Calculated properties

Cu3Be2O5 (P42/mmc, #131) | HSE06 hybrid DFT | calculated energy band gap: 2.9 eV
Ba4Mn2TaSbO11F (I4mm, #107) | HSE06 hybrid DFT | calculated energy band gap: 0.0 eV